CsKMnCl<sub>4</sub>Br<sub>2</sub> [I-4m2] was studied in HSE06 hybrid DFT, where its lattice constant a equals 7.374 Å, its length of lattice vector c equals 10.22 Å, its mass density equals 3.160 g cm⁻³ and its mean nearest-neighbor separation equals 2.629 Å.

Zr<sub>2</sub>Ta<sub>3</sub>Cr [R-3m] (ε_[1-100] = +1.2%, uniaxial) was studied in r2SCAN meta-GGA, where its lattice constant a equals 5.711 Å, its length of lattice vector c equals 12.20 Å, its mass density equals 11.33 g cm⁻³, its mean nearest-neighbor separation equals 2.748 Å, its minimum first-shell distance around Ta equals 2.611 Å and its distance from Ta to its farthest first-shell neighbor equals 3.240 Å.